optB88-vdW//rev-vdW-DF2 run on the reaction Ir(MeCp)(cod)* → Ir(cod)* + (MeCp)* on Ir(211), cod: 1,5-cyclooctadiene (remark: this method puts whole depositions too far uphill) finished: reaction energy (each species adsorbed separately) = -1.60 eV
HSE06+rVV10 on r2SCAN+rVV10 geometries run on one Cd adatom on freestanding monolayer h-BN with a ring vacancy of six atoms (remark: the same calculation in r2SCAN+rVV10 missed its lab check) finished: binding energy (at its deepest site, against the free atom, positive if bound) = 2.20 eV, energy relative to an adatom on the pristine sheet (at its deepest site) = -2.03 eV
RPBE run on single W atom adsorbed on Mo(110) at a biaxial strain of −1.5% (remark: not checked against measurements) finished: hopping diffusion barrier in the easiest direction = 0.671 eV
HSE06 run on c-indium(III) oxide, Cr at the In position, In site with 6 O ligands, mean bond length 2.19 Å, net spin moment 1 μB when the charge is +2 and 2 μB when it is +1 (remark: the host also self-traps holes; such energies were too low in their lab check) finished: vertical photoionization energy (hole release from charge +2) = 1.87 eV
ωB97X-D3(BJ) run on gaseous SeHCl, name: chlorohydridoselenium finished: Hirshfeld charge on the Se atom = 0.05 e, Hirshfeld charge on the H atom = 0.05 e, Hirshfeld charge on the Cl atom = -0.11 e
harmonic transition-state theory on optB88-vdW//rev-vdW-DF2 run on the reaction HCN* → CH* + N* on Ru(10-15) (remark: the same calculation in rev-vdW-DF2 missed its lab check on barriers) finished: log10 of the forward rate constant in s⁻¹ (200 °C) = 4.1, log10 of the forward rate constant in s⁻¹ (300 °C) = 5.7, log10 of the forward rate constant in s⁻¹ (400 °C) = 6.8, log10 of the backward rate constant in s⁻¹ (300 °C, per site at unit coverages) = 1.8, log10 of the reaction probability per collision from the gas (300 °C) = 0.0
r²SCAN run on titanium aluminide (P4/mmm), cleavage fracture on (111) planes, L1_0 structure, cleaved at an interlayer spacing of 2.31 Å, mixed Ti-Al termination on both surfaces (remark: r2SCAN probably overstates the clean faces' magnetism) finished: traction (at a rigid opening of 0.15 Å) = 11.9 GPa, traction (at a rigid opening of 0.3 Å) = 19.1 GPa, traction (at a rigid opening of 0.45 Å) = 22.2 GPa, traction (at a rigid opening of 0.6 Å) = 23.7 GPa, traction (at a rigid opening of 0.65 Å) = 23.7 GPa, traction (at a rigid opening of 0.8 Å) = 22.9 GPa
optB88-vdW//r2SCAN+rVV10 run on amorphous Si3N4 film surface with NH2 and NH site densities of 4.3 and 4.3 nm⁻², respectively, reaction N-H* + B2H6 → N-B2H5* + H2, A = 1.16 nm² per cell (remark: r2SCAN+rVV10 missed its lab check on barriers; a higher saddle may lie on the way; its edge-sharing tetrahedra may be unusually reactive; one patch of a glass that a learned potential made; other bonds change too; the saddle may be that of another motion; the slab has a lower form) finished: activation barrier (from the adsorbed state) = 1.94 eV, transition-state energy (relative to the separated reactants) = 1.47 eV
HSE06 run on silicon, vacancy paired with the vacancy, charge +1, spin 1/2, about C2h symmetry, nucleus: Si with 4 Si at 2.36 Å, 5.88 Å from the atom with the most spin, mean of 2 alike (remark: the ground state is unsure; not the lowest state that a search found; the isotropic part lacks core polarization) finished: isotropic ²⁹Si hyperfine coupling a = -10.2 MHz, axial ²⁹Si hyperfine coupling b (A∥ = a + 2b) = -0.93 MHz
ωB97M-V/SMD//B3LYP-D4 run on the aqueous cleavage of the Si-Ge bond of SiH(GeH3)(OH)-GeH3 (a cluster model of SiGe) by HF, 3 further explicit waters, etchant at 1 mol/L, associative path (remark: this method missed its lab check; the change with temperature is unreliable; ωB97M-V's barriers for Ge and SiGe are far above those from measured etch rates) finished: Gibbs energy barrier at 80 °C (largest rise from the reactants or any minimum reached first) = 74.7 kJ/mol, log10 of the Eyring rate per bond in s⁻¹ (80 °C, 1 mol/L of etchant) = 1.8
LC-ωPBE-D3(BJ)/SMD//B3LYP-D4 run on the aqueous cleavage of the Si-F bond of Si(OH)2F-F by acid hydrolysis with H3O⁺, 3 further explicit waters, etchant at 1 mol/L, an alternative to the lowest path found, associative path (remark: this method missed its lab check; probably too high, as the hydronium must stay beside the bond) finished: Gibbs energy barrier at 25 °C (largest rise from the reactants or any minimum reached first) = 90.8 kJ/mol
HSE06 run on amorphous 4:2:3 indium-gallium-zinc oxide, O vacancy (charge +1; the missing O was bonded to 2 In and 2 Zn; nearest metals In at 2.0 Å, Zn at 2.2 Å, Zn at 2.6 Å, In at 3.2 Å and In at 3.5 Å) (remark: not checked against measurements; a learned potential made the glass; it may ionize in a larger cell) finished: energy relative to the mean of the two neighbouring charge states (positive if this form is never stable) = 0.82 eV